{"formula": "ordered In0.5Al0.25Ga0.25Te", "sg": "Cm", "xc": "LDA", "energy of mixing ΔE_mix (reference states: InAlTe2 and InGaTe2, both in space group Cm) [meV per atom]": 0.405, "maximum phonon frequency at Γ (simulation cell) [cm^-1]": 334.3}